Simulation summary

KCa13Sb7 in P4/nmm / r2SCAN+rVV10 / ρ: 3.49 g cm⁻³ / energy relative to the most stable decomposition products: 40 meV/atom / E_coh: 3.37 eV/atom
(001) tetragonal KLa2Au4 surface in I4/mmm / r²SCAN / surface energy: 0.36 J m-2
MgIn30MoO32 in P4mm / r²SCAN (remark: the magnetic order is undecided) / highest magnetic moment on any atom: 1.02 μB / spontaneous magnetization: 0.02 T / absolute spin polarisation at the Fermi level: 76 % / energy by which FM order is favored over the best competing order: 0.9 meV per magnetic atom
rhombohedral KLaMgTeO6 in R3 / HSE06 / calculated smallest valence-to-conduction band separation at the same k-point: 4.65 eV / calculated band gap with SOC: 4.55 eV